Computed values

* Ca2SeTe (R-3m), (11-20) surface, 8.7 Å film: GGA-PBE ionization potential 4.5 eV
* orthorhombic barium hydride, (100) surface, 6.6 Å thick: vdW-DF-cx ionization potential 4.4 eV
* In4AlP3As2 (R3m), (11-20) surface, 4.1 Å film: GGA-PBE ionization potential 5.2 eV
* Mg1 S4 Zn3 (P3m1, trigonal), (11-20) surface, 9.6 Å thick: HSE06@PBE ionization potential 7.0 eV
* S5 Se1 W3, nanosheet: GGA-PBEsol (remark: doubtful) ionization potential 5.5 eV
* rutile hafnium dioxide, (001) surface, 8.0 Å thick: HSE06@PBE ionization potential 6.4 eV
* alpha-stannous oxide (P4/nmm, tetragonal), nanosheet, 2 monolayers: LDA ionization potential 4.6 eV [lab value: SnO (P4/nmm): ionisation energy = 4.65 eV (film, p-type, measured in air, photoelectron spectroscopy in air)]
* Ga1 In1 Se2 (P63mc, hexagonal), nanosheet, 1 ML: LDA (remark: doubtful) ionization potential 5.9 eV
* In2NAs (Pmn21), (100) surface, 7.8 Å film: GGA-PBEsol ionization potential 5.1 eV
* Sb2S3 (C2/m), sheet, 2 layers: HSE06@PBE ionization potential 6.3 eV
* disodium sulfide (Fm-3m, cubic), (110) surface, 6.8 Å thick: GGA-PBE ionization potential 4.5 eV
* GST124 (R3m, rhombohedral), nanosheet, 1 ML: rev-vdW-DF2 (remark: doubtful) ionization potential 4.7 eV
* Fe2TeO6 (P42/mnm), (001) surface, 9.0 Å film: GGA-PBE (remark: not the ground state) ionization potential 5.6 eV
* Si1 Sn1 (Pmm2, orthorhombic), (100) surface, 10.7 Å layer with hydrogen surface passivation: LDA ionization potential 4.5 eV
* InAlN2 (P3m1), (11-20) surface, 5.0 Å film: PBE0@PBE ionization potential 6.4 eV
* Al1 As2 Ga2 P1 (Imm2, orthorhombic), (010) surface, 8.0 Å thick: HSE06@PBE ionization potential 5.6 eV